Compound & System & Theory & Remark & Result \\
\hline
clean W(110) & reaction C4H11O3Si* + H2 → Si(nBu)(OH)3 + H* at a full inhibitor layer of butyltrihydroxysilane (bound by Si(nBu)(OH)3 → SiC4H11O3* + ½ H2; 5.4 per nm²), 1.48 nm² periodic slab model & rev-vdW-DF2//r²SCAN+rVV10 & r2SCAN+rVV10 missed its lab check on layers' densities and losses & ΔEr for forming the adsorbed products from the non-interacting reactants 1.12 eV; reaction energy between isolated reactants and isolated products 2.17 eV; energy of the separated products relative to the separated reactants, with surface annealing 1.72 eV; gaseous product desorption energy 1.06 eV \\
clean Ru(0001) & reaction MoO2Cl2 → MoO2Cl* + Cl* at a full inhibitor layer of acetic acid (bound by AcOH → C2H3O2* + ½ H2; 7.6 per nm²), less one molecule per cell,, 10 Pa gas pressure, 1.57 nm² cell & transition-state theory on rev-vdW-DF2//r²SCAN+rVV10 & not checked against measurements; from a constrained structure, not a true saddle; the adsorbed precursor is ionized, so this holds only at about one per cell; the top may be a constrained point on the way into the layer; with estimated vibrations & log10 of the first-order rate constant for reaction of the adsorbed species, in s⁻¹, at 400 °C 8.9 \\
amorphous TiO₂ with an OH density of 4.1 nm⁻² and an adsorbed O-Ru(dmpd)* left by O-H* + Ru(dmpd)2 with loss of Hdmpd & reaction Ru(dmpd)* + H2 → RuH(dmpd)* + H* (with that H on an atom that held the fragment), 10 Pa gas pressure, 1.46 nm² cell & transition-state theory on rev-vdW-DF2//r²SCAN+rVV10 & not checked against measurements; one patch of a glass that a learned potential made; the precursor's own reaction is doubtful & Arrhenius activation energy Ea with the adsorbed state as initial state, T = 250 °C 0.49 eV; log10 of the first-order rate constant for reaction of the adsorbed species, in s⁻¹, at 250 °C 8.0; lg(k_rev/s⁻¹), T = 250 °C 7.3; base-10 logarithm of the per-site forward rate in s⁻¹ at 250 °C, assuming no reverse reaction 0.4 \\
a-Al₂O₃ with an OH site density of 7.2 sites/nm² & bis(acetylacetonato)dioxomolybdenum adsorbed on a full inhibitor layer of (dimethylamino)trimethylsilane (bound by SiMe3(NMe2) + H* → SiC3H9* + C2H7N; 2.7 per nm²), 1.11 nm² periodic slab model & ωB97M-V//r²SCAN+rVV10 & not checked against measurements; one patch of a glass that a learned potential made; the slab has a lower form & energy change on adsorption of the intact molecule (negative if bound) -0.99 eV \\
NiSi(010) (bare, space group Pnma, shortest axis b) & reaction RuCp2 → Ru(C5H5)* + C5H5* (RuCp2 = bis(cyclopentadienyl)ruthenium), 1.13 nm² periodic slab model & rev-vdW-DF2//r²SCAN+rVV10 & not checked against measurements; the path was followed in a higher electronic state; the slab has a lower form & reaction energy before product desorption, relative to the separated reactants, with the surface annealed -2.43 eV \\
(110)-oriented Mo with a (2×1) superstructure of O in threefold hollows (one O per two surface Mo atoms) & reaction Ru(tmm)(CO)3 → RuC6H6O2* + CO* (Ru(tmm)(CO)3 = tricarbonyl(trimethylenemethane)ruthenium) at a full inhibitor layer of butanethiol (bound by BuSH → C4H9S* + ½ H2; 5.0 per nm²), less one molecule per cell,, 1.82 nm² periodic slab model & r²SCAN+rVV10 & an unconfirmed saddle; the reference layer relaxed to a lower form & reacting Ru···C separation at the transition state 2.09 angstrom; reacting Ru···Mo separation at the transition state 4.10 angstrom; reacting C···Mo separation at the transition state 2.82 angstrom \\
a-Si₃N₄ surface bearing 4.3 NH₂ groups and 4.3 NH groups per nm² & reaction [C6H5O]* + Ru(EtCp)2 → EtCp* + [C6H5O]Ru(EtCp) (Ru(EtCp)2 = bis(ethylcyclopentadienyl)ruthenium) at a full inhibitor layer of phenol (bound by phenol → C6H5O* + H*; 1.7 per nm²), less one molecule per cell,, 1.16 nm² periodic slab model & ωB97M-V//r²SCAN+rVV10 & not checked against measurements; from a constrained structure, not a true saddle; its edge-sharing tetrahedra may be unusually reactive; one patch of a glass that a learned potential made; the slab has a lower form & energy of the transition state with respect to the separated reactants 4.46 eV; barrier height measured from the adsorbed state 5.82 eV \\
amine-functionalized monoclinic HfO₂(001) bearing 3.8 bridging NH₂ and 3.8 bridging OH groups per square nanometer & HfCl4 adsorbed on a full inhibitor layer of butanethiol (bound by BuSH + NH2* → C4H9S* + NH3; 3.8 per nm²), 1.06 nm² periodic slab model & ωB97M-V//r²SCAN+rVV10 & not checked against measurements; the slab has a lower form & energy change on adsorption of the intact molecule (negative if bound) -0.40 eV \\
pristine (100) surface of TiN & reaction [C8H17O3P]H* + MoCl5 → [C8H17O3P]MoCl4* + HCl at a full inhibitor layer of octylphosphonic acid (bound by OctPO3H2 → PC8H18O3* + ½ H2; 5.0 per nm²), 1.78 nm² periodic slab model & r²SCAN+rVV10 & not checked against measurements; a higher saddle may lie on the way & energy of the transition state with respect to the separated reactants -0.36 eV \\
clean Cu(111) & reaction [C11H19O2]* + Ru(tmm)(CO)3 → [C11H19O2]Ru(tmm)(CO)2* + CO (Ru(tmm)(CO)3 = tricarbonyl(trimethylenemethane)ruthenium) at a full inhibitor layer of 2,2,6,6-tetramethyl-3,5-heptanedione (enol) (bound by Hthd → C11H19O2* + ½ H2; 1.3 per nm²), 10 Pa gas pressure, 1.48 nm² cell & transition-state theory on rev-vdW-DF2//r²SCAN+rVV10 & not checked against measurements; from a constrained structure, not a true saddle; with estimated vibrations & log10 of the net rate per site in s⁻¹ at 150 °C, ignoring competing reactions -21.3; log10 of the net rate per site in s⁻¹ at 250 °C, ignoring competing reactions -17.4; log10 of the net rate per site in s⁻¹ at 350 °C, ignoring competing reactions -14.8 \\
Mo native oxide, modeled as a-MoO₃ with 4.1 OH/nm² & reaction Ru(tmm)(CO)3 → Ru(tmm)(CO)2* + CO (Ru(tmm)(CO)3 = tricarbonyl(trimethylenemethane)ruthenium) at a full inhibitor layer of 3-hexyne (bound by hexyne + H* → C6H11*; 2.7 per nm²), 1.46 nm² periodic slab model & optB88-vdW//r²SCAN+rVV10 & not checked against measurements; an unconfirmed saddle; one patch of a glass that a learned potential made & ΔE‡ shift of the TS level by the inhibitor (inhibited − uninhibited, best site on each) 0.68 eV \\
hydroxylated ZrO₂(1̄11) in the monoclinic phase, with 4.5 bridging OH/nm² & reaction C2H5O* + H2O → EtOH + OH* at a full inhibitor layer of ethanol (bound by EtOH + OH* → C2H5O* + H2O; 4.5 per nm²), 1.33 nm² periodic slab model & HSE06-D3(BJ)//r²SCAN+rVV10 & r2SCAN+rVV10 missed its lab check on layers' densities and losses; a lower path may exist & barrier height measured from the adsorbed state 0.84 eV; energy of the transition state with respect to the separated reactants -0.34 eV \\
amorphous WO₃ with 4.1 OH/nm² (model of the native oxide on W) & tetrakis(dimethylamido)hafnium adsorbed on a full inhibitor layer of 3-hexyne (bound by hexyne + H* → C6H11*; 2.7 per nm²), 1.46 nm² periodic slab model & optB88-vdW//r²SCAN+rVV10 & not checked against measurements; a structure isn't fully relaxed; one patch of a glass that a learned potential made & energy change on adsorption of the intact molecule (negative if bound) -0.96 eV \\
pristine (100) surface of TiC & tricarbonyl(trimethylenemethane)ruthenium adsorbed, 1.21 nm² periodic slab model & r²SCAN+rVV10 & a lower, reacted state exists & Δμz of the cell on adsorption, with z along the outward normal and positive meaning positive end outward 0.06 e Å; work function change ΔΦ on adsorption -0.09 eV; zero-point energy (ZPE) contribution to the adsorption energy 0.06 eV; harmonic-limit adsorption entropy at 250 °C, 1 bar -235 J/(mol K) \\
(101)-oriented α-cristobalite SiO₂ capped with 4.9 Cl atoms per nm² of surface & reaction Cl* + Hf(MeCp)2Me(OMe) → Me* + Hf(MeCp)2Cl(OMe) (Hf(MeCp)2Me(OMe) = methoxo(methyl)bis(methylcyclopentadienyl)hafnium), 1.63 nm² periodic slab model & rev-vdW-DF2//r²SCAN+rVV10 & not checked against measurements & ΔEr for forming the adsorbed products from the non-interacting reactants -1.75 eV; reaction energy between isolated reactants and isolated products -1.27 eV; gaseous product desorption energy 0.48 eV \\
bare Co(0001) & reaction [C4H9S]* + CoCp(CO)2 → [C4H9S]Co(C5H5)(CO)* + CO (CoCp(CO)2 = dicarbonyl(cyclopentadienyl)cobalt) at a full inhibitor layer of butanethiol (bound by BuSH → C4H9S* + ½ H2; 6.1 per nm²), 1.47 nm² cell, gas at 10 Pa & transition-state theory on rev-vdW-DF2//r²SCAN+rVV10 & not checked against measurements; from a constrained structure, not a true saddle; with estimated vibrations & log10 of the first-order rate constant for reaction of the adsorbed species, in s⁻¹, at 250 °C -32.9 \\
amorphous Ta₂O₅ with 4.7 OH per nm² on which Ru(chd)(CO)₃ has adsorbed as Ru(chd)(CO)₂* with release of CO & reaction Ru(chd)(CO)2* + H2 → Ru(chd)(CO)2(H2) (which leaves the surface), 10 Pa gas pressure, 1.27 nm² cell & transition-state theory on optB88-vdW//r²SCAN+rVV10 & not checked against measurements; one patch of a glass that a learned potential made; the precursor's own reaction is doubtful; the saddle may be that of another motion; the slab has a lower form & Arrhenius activation energy Ea with the adsorbed state as initial state, T = 250 °C 0.54 eV; log10 of the first-order rate constant for reaction of the adsorbed species, in s⁻¹, at 250 °C 7.1; lg(k_rev/s⁻¹), T = 250 °C 9.1; log10 of the reactive uptake coefficient at 250 °C -6.2 \\
clean Pt(111) & reaction Ru(tmm)(CO)3 → Ru(tmm)(CO)2* + CO* (Ru(tmm)(CO)3 = tricarbonyl(trimethylenemethane)ruthenium) at a full inhibitor layer of 3-hexyne (bound by hexyne → C6H9* + ½ H2; 3.0 per nm²), 1.67 nm² periodic slab model & r²SCAN+rVV10 & a surface atom is drawn up, over an unknown barrier; an unconfirmed saddle; the inhibitors move aside, over an unknown barrier & reacting Ru···C separation at the transition state 3.18 angstrom; reacting Ru···Pt separation at the transition state 2.81 angstrom; reacting C···Pt separation at the transition state 2.53 angstrom \\
Si₀.₅Ge₀.₅(100) with Si–Ge dimers each carrying OH on the Si and H on the Ge, the OH alternating sides along the row & reaction O-H* + HfCl4 → O-HfCl3* + HCl at a full inhibitor layer of (dimethylamino)trimethylsilane (bound by SiMe3(NMe2) + H* → SiC3H9* + C2H7N; 3.3 per nm²), less one molecule per cell,, 10 Pa gas pressure, 1.22 nm² cell & transition-state theory on rev-vdW-DF2//r²SCAN+rVV10 & not checked against measurements; one random arrangement of the alloy; with estimated vibrations & log10 of the net rate per site in s⁻¹ at 150 °C, ignoring competing reactions 1.2; log10 of the net rate per site in s⁻¹ at 250 °C, ignoring competing reactions 0.8; log10 of the net rate per site in s⁻¹ at 350 °C, ignoring competing reactions 0.5 \\
disordered RuO₂ adlayer on Ru(0001) with surface OH coverage of 3.8 per nm² (model of native RuOx on Ru) & reaction C4H9S* → C4H8 + S* + H* at a full inhibitor layer of butanethiol (bound by BuSH + OH* → C4H9S* + H2O; 3.8 per nm²), 1.57 nm² periodic slab model & transition-state theory on optB88-vdW//r²SCAN+rVV10 & r2SCAN+rVV10 missed its lab check on layers' densities and losses; its electronic state is in doubt; one patch of a glass that a learned potential made; the loss may only thin the layer & log10 of the net rate per site in s⁻¹ at 150 °C, ignoring competing reactions -4.5; log10 of the net rate per site in s⁻¹ at 250 °C, ignoring competing reactions -1.1; log10 of the net rate per site in s⁻¹ at 350 °C, ignoring competing reactions 1.2; log10 of the net rate per site in s⁻¹ at 450 °C, ignoring competing reactions 2.9 \\
Si(100)-(2×1) with one Si–OH and one Si–H per dimer and all Si–OH sites along the same edge of the row & (cyclopentadienyl)tris(dimethylamido)hafnium adsorbed, 10 Pa gas pressure, 1.18 nm² cell & transition-state theory on ωB97M-V//r²SCAN+rVV10 & not checked against measurements & log10 θ_mol,eq (fractional, non-reactive) at 250 °C -7.3 \\
wurtzite CoO(0001) with 5.7 bridging OH per nm² (a model of cobalt's native oxide), carrying the product of Ru(tmm)(CO)3 → C7H5O3Ru* + H* (by C-H scission, and then H2O leaves to the gas, taking the surface's OH with it) & reaction Ru(CO)3(C4H5)* + H2 → Ru(CO)2(C4H5)(H2)* + CO, 10 Pa gas pressure, 1.40 nm² cell & transition-state theory on optB88-vdW//r²SCAN+rVV10 & not checked against measurements; the precursor's own reaction is doubtful; this method nearly closes the oxide's gap & Arrhenius activation energy for product desorption into the gas phase at 250 °C 0.54 eV; log10 of the rate coefficient for desorption of the gaseous product in s⁻¹ at 250 °C 10.7 \\
germanium (100) surface, 2×1 dimer reconstruction, with one hydrogen atom on each dimer atom & reaction Ge-H* + HfCl4 → Ge-HfCl3* + HCl, 10 Pa gas pressure, 1.28 nm² cell & transition-state theory on HSE06-D3(BJ)//r²SCAN+rVV10 & r2SCAN+rVV10 missed its lab check on sticking probabilities; with estimated vibrations & log10 of the first-order rate constant for reaction of the adsorbed species, in s⁻¹, at 250 °C -0.8 \\